Simulation summary

crystal  space group  method  result
CoSnSb  F-43m  r²SCAN  imaginary part of the interband dielectric function at 3 eV 14; imaginary part of the interband dielectric function at 5 eV 7.8
GaSb₄Te₇  P3̄m1  r2SCAN+rVV10  imaginary part of the interband dielectric function at 0.5 eV 29; imaginary part of the interband dielectric function at 0.75 eV 25; imaginary part of the interband dielectric function at 1 eV 28; imaginary part of the interband dielectric function at 1.25 eV 45; imaginary part of the interband dielectric function at 1.5 eV 48; imaginary part of the interband dielectric function at 2 eV 45
Zr₈Pt₃Ag  P4/mmm  r²SCAN  imaginary part of the interband dielectric function at 0.5 eV 53; imaginary part of the interband dielectric function at 0.75 eV 47; imaginary part of the interband dielectric function at 1 eV 38; imaginary part of the interband dielectric function at 1.25 eV 32; imaginary part of the interband dielectric function at 1.5 eV 32; imaginary part of the interband dielectric function at 2 eV 28
ScHfAg  C2/m  r²SCAN  imaginary part of the interband dielectric function at 3 eV 13; imaginary part of the interband dielectric function at 5 eV 5.1
Ca₈Pt₂Sb  C2/m  r²SCAN  imaginary part of the interband dielectric function at 3 eV 6.2; imaginary part of the interband dielectric function at 5 eV 4.5
YPd₂Au₄  I4/mmm  r²SCAN  imaginary part of the interband dielectric function at 3 eV 9.2; imaginary part of the interband dielectric function at 5 eV 6.1
VFeRuGa  F-43m  r²SCAN  imaginary part of the interband dielectric function at 0.5 eV 10; imaginary part of the interband dielectric function at 0.75 eV 19; imaginary part of the interband dielectric function at 1 eV 31; imaginary part of the interband dielectric function at 1.25 eV 25; imaginary part of the interband dielectric function at 1.5 eV 37; imaginary part of the interband dielectric function at 2 eV 51
La₄SbSe₂S  Imma  r2SCAN+rVV10  imaginary part of the interband dielectric function at 3 eV 5.0; imaginary part of the interband dielectric function at 5 eV 6.5
Y₂PtIn₈  P4/mmm  r²SCAN  imaginary part of the interband dielectric function at 3 eV 12; imaginary part of the interband dielectric function at 5 eV 6.2
Ba₂Pd₂Bi₃  Cmcm  r2SCAN+rVV10  imaginary part of the interband dielectric function at 3 eV 11; imaginary part of the interband dielectric function at 5 eV 5.9
TmPdAs  Pnma  r²SCAN  imaginary part of the interband dielectric function at 3 eV 15; imaginary part of the interband dielectric function at 5 eV 8.4
YNiZn₄  P6̄m2  r²SCAN  imaginary part of the interband dielectric function at 0.5 eV 133; imaginary part of the interband dielectric function at 0.75 eV 39; imaginary part of the interband dielectric function at 1 eV 21; imaginary part of the interband dielectric function at 1.25 eV 17; imaginary part of the interband dielectric function at 1.5 eV 12; imaginary part of the interband dielectric function at 2 eV 13
Sr₂Cu₄AuAs₃  P4̄m2  r²SCAN  imaginary part of the interband dielectric function at 3 eV 11; imaginary part of the interband dielectric function at 5 eV 7.2
HfCu₅Zn₇  Imm2  r²SCAN  imaginary part of the interband dielectric function at 0.5 eV 170; imaginary part of the interband dielectric function at 0.75 eV 94; imaginary part of the interband dielectric function at 1 eV 47; imaginary part of the interband dielectric function at 1.25 eV 33; imaginary part of the interband dielectric function at 1.5 eV 24; imaginary part of the interband dielectric function at 2 eV 14
HfZr₂Bi₃  Cmcm  r2SCAN+rVV10  imaginary part of the interband dielectric function at 3 eV 18; imaginary part of the interband dielectric function at 5 eV 12
Ta₂Co₂Pd  P4/mbm  r²SCAN  imaginary part of the interband dielectric function at 0.5 eV 51; imaginary part of the interband dielectric function at 0.75 eV 52; imaginary part of the interband dielectric function at 1 eV 39; imaginary part of the interband dielectric function at 1.25 eV 32; imaginary part of the interband dielectric function at 1.5 eV 26; imaginary part of the interband dielectric function at 2 eV 24
La₂NiPt₃Ga₄  P4̄m2  r²SCAN  imaginary part of the interband dielectric function at 3 eV 8.5; imaginary part of the interband dielectric function at 5 eV 7.4
LaRuRh₂B  P4/mmm  r²SCAN  imaginary part of the interband dielectric function at 3 eV 16; imaginary part of the interband dielectric function at 5 eV 13
CuGaSn  R3̄m  r²SCAN  imaginary part of the interband dielectric function at 0.5 eV 43; imaginary part of the interband dielectric function at 0.75 eV 17; imaginary part of the interband dielectric function at 1 eV 13; imaginary part of the interband dielectric function at 1.25 eV 18; imaginary part of the interband dielectric function at 1.5 eV 41; imaginary part of the interband dielectric function at 2 eV 37
Hf2CTe  R3m  r²SCAN  imaginary part of the interband dielectric function at 3 eV 10; imaginary part of the interband dielectric function at 5 eV 12
Ta₄NbCr  P4/mmm  r²SCAN  imaginary part of the interband dielectric function at 3 eV 19; imaginary part of the interband dielectric function at 5 eV 16
Ni₃Pt₂Au  P4/mmm  r²SCAN  imaginary part of the interband dielectric function at 0.5 eV 109; imaginary part of the interband dielectric function at 0.75 eV 57; imaginary part of the interband dielectric function at 1 eV 41; imaginary part of the interband dielectric function at 1.25 eV 35; imaginary part of the interband dielectric function at 1.5 eV 29; imaginary part of the interband dielectric function at 2 eV 18
PdSe₂S₂  P1̄  r²SCAN  imaginary part of the interband dielectric function at 3 eV 7.5; imaginary part of the interband dielectric function at 5 eV 4.4
Zr5Ga3S  P63/mcm  r²SCAN  imaginary part of the interband dielectric function at 0.5 eV 55; imaginary part of the interband dielectric function at 0.75 eV 32; imaginary part of the interband dielectric function at 1 eV 25; imaginary part of the interband dielectric function at 1.25 eV 25; imaginary part of the interband dielectric function at 1.5 eV 25; imaginary part of the interband dielectric function at 2 eV 20
La2ScPt4Sn3  P-4m2  r²SCAN  imaginary part of the interband dielectric function at 3 eV 10; imaginary part of the interband dielectric function at 5 eV 8.2
Ca₂Pd₃Ge  R3̄m  r²SCAN  imaginary part of the interband dielectric function at 0.5 eV 40; imaginary part of the interband dielectric function at 0.75 eV 47; imaginary part of the interband dielectric function at 1 eV 56; imaginary part of the interband dielectric function at 1.25 eV 34; imaginary part of the interband dielectric function at 1.5 eV 23; imaginary part of the interband dielectric function at 2 eV 14
Zn2Ga8Al  C2/m  r²SCAN  imaginary part of the interband dielectric function at 3 eV 13; imaginary part of the interband dielectric function at 5 eV 2.9
Rh₂InSi  Pmmn  r²SCAN  imaginary part of the interband dielectric function at 3 eV 9.8; imaginary part of the interband dielectric function at 5 eV 9.2
Ag₂CuAlTe₄  I4̄  r2SCAN+rVV10  imaginary part of the interband dielectric function at 3 eV 1.1; imaginary part of the interband dielectric function at 5 eV 10
Ca₃In₃Ga₈  Immm  r²SCAN  imaginary part of the interband dielectric function at 0.5 eV 108; imaginary part of the interband dielectric function at 0.75 eV 56; imaginary part of the interband dielectric function at 1 eV 38; imaginary part of the interband dielectric function at 1.25 eV 28; imaginary part of the interband dielectric function at 1.5 eV 26; imaginary part of the interband dielectric function at 2 eV 29
Mg₂RhPt  Fm3̄m  r²SCAN  imaginary part of the interband dielectric function at 0.5 eV 15; imaginary part of the interband dielectric function at 0.75 eV 18; imaginary part of the interband dielectric function at 1 eV 23; imaginary part of the interband dielectric function at 1.25 eV 28; imaginary part of the interband dielectric function at 1.5 eV 26; imaginary part of the interband dielectric function at 2 eV 17
Sr₃Fe₂ZrO₉  P3̄m1  r2SCAN+U  imaginary part of the interband dielectric function at 0.5 eV 12; imaginary part of the interband dielectric function at 0.75 eV 6.8; imaginary part of the interband dielectric function at 1 eV 8.5; imaginary part of the interband dielectric function at 1.25 eV 9.1; imaginary part of the interband dielectric function at 1.5 eV 5.3; imaginary part of the interband dielectric function at 2 eV 2.6